Crystal & Case & Functional & Remark & Result \\
\hline
Si(100)-(2×1), with one Cl on each dimer atom & etch step (*Si)SiCl3 + Br(g) → *Si• + SiBrCl3(g) (Br• breaking the last Si-Si back bond; once the site has reacted with 2 Cl2), 1.18 nm² cell & r2SCAN+rVV10 & this method missed its lab check on barriers; a lower path may exist; includes the strain of a crowded layer; semilocal DFT tends to lower or remove radicals' barriers & E$_{a}$ from the adsorbed state 0.56 eV \\
hydroxylated m-HfO$_{2}$($\bar{1}$11) surface with 2.3 nm⁻² terminal and 2.3 nm⁻² bridging OH & reaction O-H* + SiH3Cl → O-SiH3* + HCl (first ligand exchange), 1.31 nm² cell & rev-vdW-DF2//r2SCAN+rVV10 & r2SCAN+rVV10 missed its lab check on barriers; a higher saddle may lie on the way; a lower path may exist; other bonds change too & activation energy E$_{a}$ measured from the adsorbed state 1.26 eV; TS energy relative to isolated reactants 0.07 eV; reverse barrier from an intermediate 1.72 eV; overall E$_{a}$ (max. rise from any state to a later state, incl. desorption) 1.50 eV \\
α-cristobalite SiO2(101) with 4.9 single silanols per nm² & reaction O-H* + SiHMe3 → O-SiMe3* + H2 (first ligand exchange), 1.63 nm² cell & RPBE//r2SCAN+rVV10 & r2SCAN+rVV10 missed its lab check on barriers & activation energy E$_{a}$ measured from the adsorbed state 1.77 eV; TS energy relative to isolated reactants 1.93 eV; back-reaction barrier from the surface-bound products 2.56 eV; overall E$_{a}$ (max. rise from any state to a later state, incl. desorption) 1.93 eV \\
clean GaP(110) & reaction GaCl3(g) → GaCl2* + Cl* (dissociative adsorption; GaCl2 goes to the P atom and Cl to the Ga atom) at two bonded surface atoms (bare Ga and bare P), 1.25 nm² cell & HSE06-D3(BJ)//r2SCAN+rVV10 & r2SCAN+rVV10 missed its lab check on barriers & activation energy E$_{a}$ measured from the adsorbed state 0.78 eV; TS energy relative to isolated reactants -1.89 eV; E$_{a}$,rev 0.21 eV; overall barrier height, max(E$_{j}$ − E$_{i}$) over all states i and later states j 0.78 eV \\
unpassivated Ge(100) p(2×2) surface with buckled dimers & reaction Ta(NMe2)5 → Ta(NMe2)4* + NMe2* (dissociative adsorption), 1.28 nm² cell & RPBE//r2SCAN+rVV10 & r2SCAN+rVV10 missed its lab check on barriers & E$_{a}$ from the adsorbed state 0.46 eV; E$_{TS}$ relative to separated reactants 1.43 eV; E$_{a}$,rev 0.99 eV; energetic span δE, max(E$_{j}$ − E$_{i}$) with state j after state i 1.43 eV \\
otherwise adsorbate-free AlSb(110) surface & reaction AsH2C(CH3)3(g) + CH3* → AsHC(CH3)3* + CH4(g) (exchange with a surface group; the molecule's H atom bonds to the surface group's C atom, and the rest of the molecule stays on the surface) at a surface Al atom, a neighbouring Sb bears H, 1.61 nm² cell & ωB97M-V//r2SCAN+rVV10 & not checked against measurements & E$_{a}$ from the adsorbed state 1.50 eV; E$_{TS}$ relative to separated reactants 0.18 eV; reverse barrier height with respect to the products in their adsorbed state 1.28 eV \\
amorphous Al$_{2}$O$_{3}$ with 7.2 OH/nm² & reaction O-H* + WF6 → O-WF5* + HF (first ligand exchange), 1.11 nm² cell & rev-vdW-DF2//r2SCAN+rVV10 & r2SCAN+rVV10 missed its lab check on barriers; one patch of a glass that a learned potential made; other bonds change too & E$_{a}$ from the adsorbed state 0.29 eV; E$_{TS}$ relative to separated reactants -0.71 eV; reverse barrier height with respect to the products in their adsorbed state 0.50 eV; effective energy barrier including the desorption step (largest climb from any state to any later state) 0.57 eV \\
4H-SiC(000-1), with one H on each top C atom & etch step (*Si)3CH + H(g) → (*Si)2CH2 + *Si• (H• breaking the C-Si back bond, from the C side), 0.98 nm² cell & HSE06-D3(BJ)//r2SCAN+rVV10 with a CCSD(T) cluster correction & this method missed its lab check on barriers; a lower path may exist; on the hexagonally stacked one of this polytype's two terraces; semilocal DFT tends to lower or remove radicals' barriers & E$_{a}$ (from the adsorbed state) 1.38 eV; TS energy relative to isolated reactants 1.37 eV; E$_{a}$,rev 0.74 eV; overall barrier height (largest energy of any state relative to any preceding state) 1.38 eV \\
α-AlF$_{3}$ (11$\bar{2}$0) surface & ligand transfer F* + AlCl(CH3)2 → CH3* + AlFCl(CH3), which hands CH3 to a top Al atom (originally bonded to 5 F), 1.39 nm² cell & HSE06-D3(BJ)//r2SCAN+rVV10 & r2SCAN+rVV10 missed its lab check on barriers; a higher saddle may lie on the way; a lower path may exist & E$_{a}$ from the adsorbed state 0.48 eV; transition state energy with respect to the separated reactants -1.77 eV; energy barrier of the back reaction from the adsorbed products 0.61 eV \\
otherwise bare AlN(10$\bar{1}$0) surface & reaction OH* → O* + H* (decomposition of an adsorbed fragment; the group's H moves to a surface N atom that is three or more bonds from its site, and its O atom bonds to a surface Al atom that is two bonds from its site) at two bonded surface atoms (Al-OH and N-H), 1.23 nm² cell & rev-vdW-DF2//r2SCAN+rVV10 & r2SCAN+rVV10 missed its lab check on barriers & activation energy 1.18 eV; E$_{a}$,rev 1.08 eV \\
amorphous Si2N2O with 1.7 NH2, 3.4 OH and 3.4 NH per nm² & reaction NH2* + H2O → OH* + NH3 (surface group's replacement), 1.18 nm² cell & HSE06-D3(BJ)//r2SCAN+rVV10 & not checked against measurements; its edge-sharing tetrahedra may be unusually reactive; one patch of a glass that a learned potential made & activation energy E$_{a}$ measured from the adsorbed state 1.32 eV; TS energy relative to isolated reactants 0.45 eV; back-reaction barrier from the surface-bound products 0.85 eV \\
hydroxylated tetragonal SrTiO3(001), SrO-ended, with 3.3 OH that bridge two Sr and 3.3 lattice OH per nm² & etch step *Ti + *OH + HF(g) + NH3(g) → *Ti-F + H2O(g) + NH3(g) (HF turning OH into H2O, with NH3 as the proton's relay, with its F going to Ti), 1.21 nm² cell & HSE06-D3(BJ)//r2SCAN+rVV10 & not checked against measurements; a higher saddle may lie on the way; the saddle covers only a later part of the step; the surface is metastable, as it has a lower form & activation energy from the initial state 1.21 eV; transition state energy with respect to the separated reactants -1.07 eV \\
β-Si$_{3}$N$_{4}$(0001) with a mixed termination of 6.0 OH nm⁻² and 6.0 NH nm⁻² & etch step (*N)2(*NH)SiF + HCl(g) → (*N)(*NH)SiClF + *NH (HCl breaking the Si-N back bond (to *N)), 1.50 nm² cell & RPBE//r2SCAN+rVV10 & r2SCAN+rVV10 missed its lab check on barriers; the surface is metastable, as it has a lower form & E$_{a}$ (from the adsorbed state) 2.00 eV; E$_{a}$,rev 0.25 eV \\
GaN (10$\bar{1}$0) (clean surface, in-plane strain −1.5%) & reaction NH3(g) → NH2* + H* (dissociative adsorption; NH2 goes to the Ga atom and H to the N atom) at two bonded surface atoms (bare Ga and bare N), 1.28 nm² cell & rev-vdW-DF2//r2SCAN+rVV10 & r2SCAN+rVV10 missed its lab check on barriers & E$_{a}$ from the adsorbed state 0.88 eV; E$_{TS}$ relative to separated reactants -0.68 eV \\
a-InGaZnO$_{4}$ & reaction In-O + H2 → In-H + H-O of one molecule with one In-O bond, at one 2.09 Å bond picked for a low transition state, with the attacked In bonded to 5 O, and the leaving O to 1 Zn and 2 In at angles of 93° and 132° to the bond & r2SCAN+rVV10 & barely checked against measurements; a learned potential made the glass; other bonds change too; probably about 0.2 eV too low, to judge by coupled cluster on molecules; the search is unsure in glasses with a metal; reducing the cations instead may be far more favourable & ΔE‡ relative to the molecule's lowest minimum beside the bond 0.20 eV \\
a-GeSe & reaction Ge-Se + H2 → Ge-H + H-Se of one molecule with one Ge-Se bond, at the bond with the lowest transition state found & r2SCAN+rVV10 & barely checked against measurements; a learned potential made the glass; probably about 0.2 eV too low, to judge by coupled cluster on molecules; a higher saddle may lie on the way & ΔE‡ relative to the molecule's lowest minimum beside the bond 0.83 eV \\
(111)B-oriented InAs with a clean 2×2 surface & reaction Sb(CH3)3(g) → Sb(CH3)2* + CH3* (dissociative adsorption) at two atoms of one trimer (bare As and bare As), 1.92 nm² cell & RPBE//r2SCAN+rVV10 & r2SCAN+rVV10 missed its lab check on barriers & E$_{a}$ from the adsorbed state 2.51 eV; E$_{TS}$ relative to separated reactants 2.76 eV; energetic span δE, max(E$_{j}$ − E$_{i}$) with state j after state i 2.76 eV \\
a-HfSiO$_{4}$ & reaction Si-O + NH3 → Si-NH2 + H-O of one molecule with one Si-O bond, at one 1.62 Å bond picked as typical, with the attacked Si bonded to 4 O, and the leaving O to 2 Si at an angle of 138° to the bond & rev-vdW-DF2 on r2SCAN+rVV10 geometries & barely checked against measurements; a learned potential made the glass; other bonds change too; probably about 0.2 eV too low, to judge by coupled cluster on molecules; the search is unsure in glasses with a metal; includes the molecule's move from another atom, where it may react more easily & ΔE‡ relative to the molecule's lowest minimum beside the bond 2.24 eV \\
clean InP(001)-2×4 with heterodimers & reaction H2Se(g) → SeH* + H* (dissociative adsorption; SeH goes to the In atom and H to the P atom) at the two atoms of one dimer (bare In and bare P), 2.77 nm² cell & HSE06-D3(BJ)//r2SCAN+rVV10 & r2SCAN+rVV10 missed its lab check on barriers & activation energy E$_{a}$ measured from the adsorbed state 0.23 eV; TS energy relative to isolated reactants -0.42 eV; E$_{a}$,rev 1.05 eV \\
amorphous H$_{12}$Si$_{108}$ (a-Si:H, 10 at.% H) & reaction Si-H + H2S → Si-SH + H2 of one molecule with one Si-H bond, at one 1.49 Å bond picked for a low transition state, with the attacked Si bonded to 1 H and 3 Si, and the leaving H to 1 Si & PBE0-D3(BJ) on r2SCAN+rVV10 geometries & barely checked against measurements; a learned potential made the glass; other bonds change too; probably about 0.2 eV too low, to judge by coupled cluster on molecules & ΔE‡ relative to the molecule's lowest minimum beside the bond 1.59 eV \\
Si0.5Ge0.5(100)-(2×1), with one Cl on each dimer atom & etch step (*Si)GeCl3 → *SiCl + GeCl2(g) (GeCl2 leaving; once the site has reacted with 2 HCl), at the Ge that starts bonded to Cl at 2.15, Cl at 2.15, Cl at 2.15 and Si at 2.43 Å, whose 2.15 Å bond breaks, whose 2.43 Å bond breaks, 1.22 nm² cell & rev-vdW-DF2//r2SCAN+rVV10 & r2SCAN+rVV10 missed its lab check on barriers; includes the strain of a crowded layer; one random arrangement of the alloy & activation energy 0.63 eV \\
hydroxylated wurtzite ZnO(0001) with 5.6×10¹⁴ cm⁻² bridging OH groups & reaction O-SnMe(NMe2)2* + H2O → O-SnMe(NMe2)(OH)* + HNMe2 (co-reactant's ligand exchange; following O-H* + SnMe(NMe2)3 → O-SnMe(NMe2)2* + HNMe2; the grafted Sn is bonded to one O and one OH of the surface), 1.08 nm² cell & HSE06-D3(BJ)//r2SCAN+rVV10 & r2SCAN+rVV10 missed its lab check on barriers; a barrierless path may exist; a higher saddle may lie on the way; the polar slab has an unscreened field; the reference surface relaxed to a lower form; the surface rearranged as it relaxed & energy barrier measured from an intermediate 1.23 eV; E$_{TS}$ relative to separated reactants -0.49 eV; reverse barrier from an intermediate 0.82 eV \\
bare GaSb(110) surface & reaction PH3(g) → PH2* + H* (dissociative adsorption; PH2 goes to the Ga atom and H to the Sb atom) at two bonded surface atoms (bare Ga and bare Sb), 1.58 nm² cell & r2SCAN+rVV10 & this method missed its lab check on barriers & E$_{a}$ from the adsorbed state 1.44 eV; E$_{TS}$ relative to separated reactants 0.64 eV; E$_{a}$,rev 0.69 eV \\